Calculated properties

- NH2/NH-terminated β-Si3N4(0001) (6.0 NH2/nm², 6.0 NH/nm²), etch step (*N)2(*NH)SiH + H2O(g) → (*N)2SiH(OH)···*NH2 (H2O adding across the Si-N back bond (to *NH)), 1.50 nm² slab model: rev-vdW-DF2//r²SCAN+rVV10 (remark: not checked against measurements) adsorption energy E_ads before reaction (negative = exothermic) -0.55 eV
- hydroxylated wurtzite ZnO(0001), with 5.6 bridging OH per nm², reaction O-ZnMe* + H2O → O-Zn(OH)* + CH4 (co-reactant's ligand exchange; following O-H* + ZnMe2 → O-ZnMe* + CH4; the grafted Zn is bonded to one O and one OH of the surface), 1.08 nm² cell: rev-vdW-DF2//r²SCAN+rVV10 (remark: not checked against measurements; the polar slab has an unscreened field) E_ads before reaction (negative = bound) -1.08 eV, reaction energy after desorption of the gaseous product, relative to the separated reactants -0.74 eV, energy of the adsorbed products relative to the separated reactants, before desorption -0.84 eV, desorption energy of the gas-phase product 0.09 eV
- α-cristobalite SiO2(101) surface with 4.9 single silanols/nm², etch step (*CH2)SiF(CH3)2 + HF(g) → *CH3 + SiF2(CH3)2(g) (HF breaking the last Si-C back bond), 1.63 nm² slab model: HSE06-D3(BJ)//r²SCAN+rVV10 with a CCSD(T) cluster correction (remark: not checked against measurements) adsorption energy E_ads before reaction (negative = exothermic) -0.29 eV, relative energy of the separated products (separated reactants = 0) -1.10 eV, reaction energy before product desorption (relative to isolated reactants) -1.51 eV, desorption energy E_des of the volatile product 0.41 eV
- hydroxylated anatase-phase TiO2 (001), terminal OH site density 4.7 per nm², reaction OH* + EtOH → OEt* + H2O (surface group's replacement), lateral cell area of 1.28 nm²: ωB97M-V//r²SCAN+rVV10 (remark: not checked against measurements) E_ads before reaction (negative = bound) -0.74 eV, reaction energy after desorption of the gaseous product, relative to the separated reactants -0.24 eV, energy of the adsorbed products relative to the separated reactants, before desorption -0.58 eV, desorption energy of the gas-phase product 0.34 eV
- clean GaAs(001) beta2(2x4), reaction AsH2C(CH3)3(g) → AsHC(CH3)3* + H* (dissociative adsorption) at the two atoms of one dimer (bare As and bare As), top-layer dimer, 2.55 nm² cell: HSE06-D3(BJ)//r²SCAN+rVV10 (remark: not checked against measurements; the adsorbed state is at another site) E_ads before reaction (negative = bound) -1.44 eV
- Si(100)-(2×1), with one H on each dimer atom, reaction Si-H* + Al(iBu)3 → Si-Al(iBu)2* + isobutane (ligand exchange on a hydrogen-ended surface), 1.18 nm² cell: HSE06-D3(BJ)//r²SCAN+rVV10 with a ωB97M-V cluster correction (remark: not checked against measurements) adsorption energy E_ads of the reactant (negative = exothermic) -0.98 eV, ΔE from infinitely separated reactants to infinitely separated products -0.99 eV, reaction energy ΔEr before product desorption, referenced to the separated reactants -1.32 eV, E_des of the gas-phase product 0.32 eV
- Ge(111), with one F on each top Ge atom, etch step (*Ge)2GeF2 + HCl(g) → (*Ge)GeClF2 + *GeH (HCl breaking the Ge-Ge back bond; once the site has reacted with 1 F2), 1.25 nm² cell: r²SCAN+rVV10 (remark: not checked against measurements; an adsorbed atom starts beneath the surface) E_ads before reaction (negative = bound) -0.26 eV, E_rxn at the lowest-energy site found, separated reactants → product -0.14 eV
- (-111) surface of monoclinic ZrO2, hydroxylated with 4.5 bridging OH per nm², reaction O-H* + AlEt3 → O-AlEt2* + C2H6 (first ligand exchange), lateral cell size 1.33 nm²: rev-vdW-DF2//r²SCAN+rVV10 (remark: not checked against measurements; includes a rearrangement of the surface) adsorption energy E_ads of the reactant (negative = exothermic) -1.89 eV
- 4H-SiC(0001), with one H on each top Si atom, reaction Si-H* + WF6 → Si-WF5* + HF (ligand exchange on a hydrogen-ended surface), 0.98 nm² cell: HSE06-D3(BJ)//r²SCAN+rVV10 (remark: not checked against measurements; on the hexagonally stacked one of this polytype's two terraces) adsorption energy E_ads of the reactant (negative = exothermic) -0.32 eV, ΔE from infinitely separated reactants to infinitely separated products 1.81 eV, reaction energy ΔEr before product desorption, referenced to the separated reactants 2.14 eV, E_des of the gas-phase product -0.32 eV
- GaF3(01-12) with one added GaF3 unit, ligand transfer F* + Hacac → acac* + HF, which hands acac to the added Ga atom (originally bonded to 6 F), 2.01 nm² cell: ωB97M-V//r²SCAN+rVV10 (remark: not checked against measurements) E_ads before reaction (negative = bound) -2.20 eV, ΔE from separated reactants to adsorbed products, prior to desorption -0.97 eV, ΔE (separated reactants → separated products, most stable surface structure found) -0.98 eV
- F-terminated β-Ga2O3(010) (11.6 F/nm²), ligand transfer F* + B(OCH3)3 → OCH3* + BF(OCH3)2, which hands OCH3 to a top Ga atom (originally bonded to 3 F and 2 O), A = 1.37 nm² per surface cell: ωB97M-V//r²SCAN+rVV10 (remark: not checked against measurements; the surface is metastable, as it has a lower form) E_ads before reaction (negative = bound) -2.07 eV, ΔEr from isolated reactants to desorbed products -0.16 eV, ΔE from separated reactants to adsorbed products, prior to desorption -0.50 eV, desorption energy of the volatile product 0.34 eV, ΔE (separated reactants → separated products, most stable surface structure found) -0.36 eV
- amorphous form of ZrF4, ligand transfer F* + SiCl2(CH3)2 → Cl* + SiFCl(CH3)2, which hands Cl to a top Zr atom (originally bonded to 6 F), A = 1.39 nm² per surface cell: ωB97M-V//r²SCAN+rVV10 (remark: not checked against measurements; one site of one small amorphous model) E_ads before reaction (negative = bound) -0.60 eV, ΔEr from isolated reactants to desorbed products -0.18 eV, ΔE from separated reactants to adsorbed products, prior to desorption -0.89 eV, desorption energy of the volatile product 0.71 eV